When the dissociation of adsorbed cyclo[C(CH2CH3)CH(O)CHCHCH] into adsorbed EtCp and adsorbed O on the Rh(100) surface is calculated with r²SCAN+rVV10//rev-vdW-DF2 (remark: not checked against measurements), the reaction energy relative to isolated adsorbed species, without coadsorbate interactions is -0.81 eV.
When the reaction In-O + HF → In-F + H-O of one molecule with one In-O bond in amorphous InGaZnO4 (at one 2.2 Å bond picked for a low transition state, with the attacked In bonded to 5 O, and the leaving O to 2 Zn and 2 In at angles of 103°, 104° and 105° to the bond) is calculated with rev-vdW-DF2 on r²SCAN+rVV10 geometries (remark: the same calculation in r2SCAN+rVV10 missed its lab check on reaction energies; a learned potential made the glass; other bonds change too; the search is unsure in glasses with a metal; the molecule falls apart with no barrier; includes a lasting rearrangement of the glass), the ΔrE relative to the infinitely separated molecule and glass, negative if exoergic is -0.82 eV.
We ran rev-vdW-DF2//r²SCAN+rVV10 on the etch step (*Si)3SiF + NF3(g) → (*Si)2SiF2 + *Si(NF2) (NF3 breaking the Si-Si back bond) on (111) surface of silicon with one F atop every top-layer Si atom (simulation cell with a 1.15 nm² cross-section parallel to the surface) (remark: not checked against measurements; a ligand bridges two atoms, which the equation doesn't show; other bonds change too) and found that its reaction energy referenced to the separated reactants is -0.55 eV.
When the etch step *TiI2 + *I → TiI3(g) (the Ti is an adatom, and takes I from the terrace) on Ti(0001) with 3.4 I/nm² on the terrace (simulation cell with a 1.19 nm² cross-section parallel to the surface) is calculated with rev-vdW-DF2//r²SCAN+rVV10 (remark: not checked against measurements; its electronic state is in doubt; r2SCAN+rVV10's magnetism here may be an artefact; the product is barely a minimum), the energy of reaction to the adsorbed products, desorption energy not included is 0.42 eV.
We ran RPBE//rev-vdW-DF2 on the surface reaction CCCHCHO_ads → CCCHCO_ads + H_ads on single-crystal Ir(100) (remark: not checked against measurements) and found that its reaction energy relative to isolated adsorbed species, without coadsorbate interactions is -0.39 eV.
We ran RPBE//r²SCAN+rVV10 on the reaction 2 As (top layer) → As2(g) + a dimer vacancy (desorption of a group V dimer) at the two atoms of one dimer (bare As and bare As) on clean Si(001)-2×1, strained by −3.0% in its plane (2.22 nm² cell) (remark: not checked against measurements) and found that its E_rxn to fully separated products is 3.36 eV.
When the reaction Hf-O + HBr → Hf-Br + H-O of one molecule with one Hf-O bond in amorphous Hf2Si2O5N2 (at one 2.02 Å bond picked for a low transition state, with the attacked Hf bonded to 3 O and 2 N, and the leaving O to 1 Si and 1 Hf at an angle of 104° to the bond) is calculated with PBE0-D3(BJ) on r²SCAN+rVV10 geometries (remark: the same calculation in r2SCAN+rVV10 missed its lab check on reaction energies; a learned potential made the glass; the search is unsure in glasses with a metal; the attacked bond doesn't fully break), the ΔrE relative to the infinitely separated molecule and glass, negative if exoergic is 0.04 eV.
We ran rev-vdW-DF2//r²SCAN+rVV10 on the reaction Ga(C2H5)3(g) + NH2* → NH(Ga(C2H5)2)* + C2H6(g) (exchange with a surface group; the two bonds swap partners) at a surface Al atom on otherwise hydrogen-covered AlN(0001) surface (H coverage of 3/4 monolayer, adjacent Al-H group, surface supercell of 1.00 nm²) (remark: not checked against measurements; the surface rearranged as it relaxed) and found that its energy of reaction between isolated reactants and isolated products is -1.10 eV, its reaction energy to the adsorbed product state, referenced to the separated reactants, before desorption is -1.66 eV and its energy required to desorb the gaseous product is 0.56 eV.